Ta/N co-substituted polar orthorhombic Hf$_{0.5}$Zr$_{0.5}$O$_2$, Ta at 3.12% of the cation sublattice and N at 1.56% of the anion sublattice (fully relaxed, single Zr$_{16}$Hf$_{15}$TaO$_{63}$N SQS) was studied in LDA (remark: not checked against measurements), where its K$_{VRH}$ equals 233 GPa and its arithmetic mean of the Voigt and Reuss shear moduli equals 115 GPa.
Te-doped polar orthorhombic ZrO$_2$ (Pca2₁) with Te on 6.25% of cation sites (fully relaxed, single Zr$_{30}$Te$_2$O$_{64}$ SQS) was studied in HSE (remark: not checked against measurements), where its K$_{VRH}$ equals 196 GPa and its arithmetic mean of the Voigt and Reuss shear moduli equals 103 GPa.
Within HSE, charge-compensated Gd/Si co-doped polar orthorhombic HfO$_2$ (Pca2_1) with Gd on 6.25% and Si on 3.12% of cation sites and vacancies on 1.56% of O sites (fully relaxed, single Hf$_{29}$Gd$_2$SiO$_{63}$ SQS) (remark: not checked against measurements) is found to have a K$_{VRH}$ of 198 GPa and an arithmetic mean of the Voigt and Reuss shear moduli of 98 GPa.
monoclinic (P21/c) Hf0.5Zr0.5O2 with S on 3.12% of the anion sites (fully relaxed, single Hf$_{16}$Zr$_{16}$O$_{62}$S$_2$ SQS) was studied in r2SCAN+rVV10 (remark: not checked against measurements), where its K$_{VRH}$ equals 181 GPa and its arithmetic mean of the Voigt and Reuss shear moduli equals 98 GPa.